Within r2SCAN+rVV10, the band of the antisymmetric deformation of CH3 bonded to Si (6 modes per cell) at the reacting site after the step O-H* + SiMe3Cl → O-SiMe3* + HCl on amorphous SiO2 with 4.1 OH per nm² (1.5 nm² cell) (remark: such values missed their lab check in r2SCAN+rVV10; one small patch, and a learned potential made the glass; the product may have lower forms) is found to have an intensity-weighted mean harmonic frequency of 1457 cm⁻¹ and a harmonic wavenumber after deuteration (H → D) of 1051 cm⁻¹.
Within RPBE at r2SCAN's lattice, a H interstitial next to a N interstitial in monoclinic hafnium oxide in P2$_1$/c (charge 0, C1 symmetry, local vibrational mode: the highest of 4, mainly a stretch of N-H) is found to have a harmonic frequency ω of 3340 cm⁻¹.